compound & symmetry & functional & remark & formation enthalpy [eV per atom] \\
\hline
Br1 Cl1 Sc2 Te2 & Cm & MS-PBEl & doubtful: it includes the strain energy of another functional's geometry & -1.49 \\
Au1 Ni1 S2 & P6$_3$/mmc & RPA@r²SCAN & - & -0.28 \\
Ti3Co2PdSi3 & Amm2 & MS2 & doubtful: it includes the strain energy of another functional's geometry & -0.71 \\
CaSO & Imm2 & GGA-PBEsol & - & -1.77 \\
Cd2 S3 Te1 Zn2 & R3m & GGA-PBEsol & - & -0.55 \\
CaNiN & P4/mmm & DFT-LDA & doubtful: it includes the strain energy of another functional's geometry & -0.88 \\
Pt3 S4 Se6 Sn2 & P3m1 & rev-vdW-DF2 & - & -0.42 \\
Sr2Cr3Ge2 & Pmma & GGA-PBE & - & -0.05 \\